r2SCAN+rVV10 gives the Mo_i defect in monoclinic diarsenic triselenide in P21/c (remark: the spin is unsure; a lower state may be missing) a number of unpaired electrons (q = +3) of 3, a number of unpaired electrons (q = +2) of 2, a number of unpaired electrons (q = +1) of 1, a number of unpaired electrons (q = -1) of 1, a number of unpaired electrons (q = -2) of 2 and a local magnetic moment on the Mo atom in charge state +3, within its PAW sphere of 2.36 Bohr magnetons.
optB88-vdW//r2SCAN+rVV10 gives the reaction MoO2Cl2 → MoO2Cl* + Cl* at a full inhibitor layer of 3-hexyne (bound by hexyne → C6H9* + ½ H2; 3.0 per nm²), less one molecule per cell, on clean Pt(111) surface (1.67 nm² cell) (remark: not checked against measurements) an adsorbed-product state energy with respect to the isolated reactants of -1.22 eV.
r2SCAN+rVV10 gives the band of the symmetric N-H stretch of weakly hydrogen-bonded NH2 bonded to Si (2 modes per cell) at the reacting site after the step Mo(CO)6 → Mo(CO)5* + CO on β-Si3N4(0001) surface terminated with 6.0 NH2 and 6.0 NH per nm² (1.5 nm² cell) (remark: such values missed their lab check in r2SCAN+rVV10; the product may have lower forms) an intensity-weighted average harmonic wavenumber of 3526 1/cm and an ω_harm (D in place of H) of 2549 1/cm.
harmonic transition-state theory on r2SCAN+rVV10//rev-vdW-DF2 gives the surface reaction HCN_ads → CN_ads + H_ads on HfN(100), Hf/N termination (remark: the same calculation in rev-vdW-DF2 missed its lab check on barriers) a log10 of the reaction probability per gas-surface collision at 300 °C of 0.0.
transition-state theory on r2SCAN+rVV10 predicts that Mo(CO)6 adsorbed on a full inhibitor layer of 2,2,6,6-tetramethyl-3,5-heptanedione (enol) (bound by Hthd + OH* → C11H19O2* + H2O; 1.8 per nm²) on amorphous Al2O3 with 7.2×10¹⁴ OH/cm² (1.11 nm² cell, gas at 10 Pa) (remark: not checked against measurements; one patch of a glass that a learned potential made; the slab has a lower form; with estimated vibrations) has a log10 θeq of the intact molecule at 250 °C, neglecting reactions of -9.5.
r2SCAN+rVV10 predicts that the etch step Cl2(g) → Cl (on a further Si) + Cl (on a further Si), with the surface's Si-Si and Si-Si parted (the first reaction of Cl2 near the Ge-Si back bond of (*Si)GeCl3) on mono-H-terminated Si(111), one H per top-layer Si (1.15 nm² cell) has a r‡(Cl-Cl), bond cleaved in the reaction of 2.45 angstrom and a lower bound on the imaginary frequency of the transition state of 297 1/cm.
r²SCAN predicts that N migration by the interstitial mechanism in Pd in Fm-3m (at the highest saddle for diffusion in three dimensions, N next to 3 Pd) (remark: run without spin, though r2SCAN would give the crystal moments) has a q_Bader(N) of -0.66 e and a nitrogen atomic volume V from Bader partitioning of 7.7 Å3.
transition-state theory on CCSD(T)//PBE0-D3(BJ) predicts that the gas-phase reaction AlEtCl2 → AlHCl2 + C2H4 (remark: not checked against measurements) has a base-10 logarithm of the high-pressure limiting rate constant (in s⁻¹) at 200 °C of -5.3, a base-10 logarithm of the high-pressure limiting rate constant (in s⁻¹) at 300 °C of -2.2 and a base-10 logarithm of the high-pressure limiting rate constant (in s⁻¹) at 400 °C of 0.1.
transition-state theory on r2SCAN+rVV10 predicts that the reaction HfI4 → HfI3* + I* at a full inhibitor layer of butanal (bound by butanal → C4H7O* + ½ H2; 4.0 per nm²) on clean W(110) surface (1.48 nm² cell, gas at 10 Pa) (remark: not checked against measurements; from a constrained structure, not a true saddle; the inhibitors move aside, over an unknown barrier; with estimated vibrations) has a log10 of the prefactor of the reaction from the adsorbed state in s⁻¹ at 250 °C of 12.1 and a log10 of the surface reaction rate constant relative to the adsorbed state, k in s⁻¹, T = 250 °C of -3.4.
HSE06 on r2SCAN+rVV10 geometries gives Hf0.5Zr0.5O2:Y (6.25 cat%) in the monoclinic P21/c phase with compensating V_O on 1.56% of sites (clamped to the polar phase's (001) plane at +1% biaxial strain, in its own lowest orientation, one quasi-random Hf15Zr15Y2O63 cell) (remark: not checked against measurements) a HOMO energy relative to the polar Pca2_1 film, anion-aligned of -0.04 eV and a ΔE_CBM vs polar Pca21 film (anion alignment) of 0.37 eV.
rev-vdW-DF2 predicts that the elementary step CCHCHO* + * → CCHCO* + H* on Ir(111) (remark: this method missed its lab check) has a forward barrier Ea,fwd, referenced to the adsorbed reactant of 0.65 eV.
rev-vdW-DF2 gives Ti(cyclo[CCHCHCHCH])Cl3 adsorbed on Al-terminated Al3Ti(110) a largest Ti-Cl bond length inside the adsorbate of 2.53 angstrom.